{"compound": "h-BN", "space_group": "P63/mmc", "system": "B on N's site next to N on B's site, at the measured lattice, charge -1, spin 1/2, about C1 symmetry, nucleus: B with 3 N at 1.44 to 1.48 Å, 4.03 Å from the atom with the most spin", "method": "hybrid DFT (HSE06)", "remark": "this charge is never the stable one; in a test radical the isotropic part was over 25% off the all-electron value", "principal ¹¹B hyperfine value (smallest in size) [MHz]": 0.81, "principal ¹¹B hyperfine value (middle in size) [MHz]": 1.64, "principal ¹¹B hyperfine value (largest in size) [MHz]": 11.8, "core-polarization part of the isotropic ¹¹B hyperfine coupling [MHz]": -5.62}